DFT results

BiMg2SbSr [P3m1, No. 156], at 300 K; r2SCAN+rVV10; lattice thermal conductivity κL 5.0 W/m·K; κL (isotopically pure) 5.0 W/m·K; lattice thermal conductivity of a polycrystal with 100 nm grains 3.2 W/m·K; lattice thermal diffusivity 3.9 mm²/s; isochoric heat capacity Cv 1.28 MJ/(m³ K); heat-capacity-weighted phonon–phonon linewidth in per cent of frequency 0.88
Sr3Ca3As4P2 [P-62m], at 300 K; r2SCAN+rVV10; a-axis phonon thermal conductivity κph 3.5 W/m·K; b-direction phonon thermal conductivity kph 3.5 W/m·K; lattice thermal conductivity along the c axis 3.6 W/m·K